First-principles data

Q: What does PBE give for CaSb2O6 (#136)?
A: The net magnetic moment is 0.0 μB/atom.

Q: What does r2SCAN+U give for Li5Fe4O9 (P1)?
A: The net magnetic moment is 0.0 μB/atom.

Q: What does r2SCAN give for Fe2AsSe3 (#6)?
A: The net magnetic moment is 0.0 μB/atom.

Q: What does r2SCAN give for Na2RuSbO6 (#12)?
A: The net magnetic moment is 0.0 μB/atom.

Q: What does r2SCAN give for Ni3SnSiP (#36)?
A: The net magnetic moment is 0.0 μB/atom.

Q: What does r2SCAN give for Ag2Mg2TeO6 (C2/m)?
A: The net magnetic moment is 0.0 μB/atom.

Task: estimate the r2SCAN result for LiMnGe2O6 (C2/c) (remark: the magnetic order is undecided).
Answer: net magnetic moment 0.4 μB/atom

Q: What does r2SCAN+rVV10 give for SrPbHf2O6 (#44)?
A: The net magnetic moment is 0.0 μB/atom.

Q: What does r2SCAN+rVV10 give for C2H8B6O9 (#152)?
A: The net magnetic moment is 0.0 μB/atom.

Q: What does r2SCAN+rVV10 give for RbTmS2 (#166) (remark: 4f moments left out)?
A: The net magnetic moment is 0.0 μB/atom.

Task: estimate the r2SCAN+rVV10 result for ordered Ba0.8Ca0.2S (#166).
Answer: net magnetic moment 0.0 μB/atom

Task: estimate the r2SCAN+U result for Li3Fe2InO6 (#12).
Answer: net magnetic moment 0.0 μB/atom